Crystal; Symmetry; System; Theory; Remark; Initial-state Si 2p core-level binding energy shift relative to the pristine crystal for an atom 2.2 Å from the defect center [eV]; Initial-state Si 2p core-level binding-energy shift relative to the perfect crystal, averaged over 2 atoms 2.3 Å from the defect center [eV]; Initial-state Si 2p core-level binding-energy shift relative to the perfect crystal, averaged over 2 atoms 2.4 Å from the defect center [eV]; Initial-state Si 2p core-level binding energy shift relative to the pristine crystal for an atom 2.6 Å from the defect center [eV]; Silicon 2p initial-state core-level shift (CLS) in binding energy with respect to the pristine crystal, for the one atom with the lower value among 2 inequivalent types 3.7 Å from the center of the defect [eV]; Initial-state Si 2p core-level shift (CLS, binding-energy scale) from pristine bulk for one atom in the shell 3.7 Å from the defect center, higher in value of the shell's 2 site classes [eV]
4H-SiC; P63mc; interstitial Ir, 4H polytype, charge -1; r2SCAN; "such values missed their lab check; the frozen core may make Si's shifts 10 to 20% too large"; -0.60; -0.21; -0.48; -0.28; -0.80; -0.62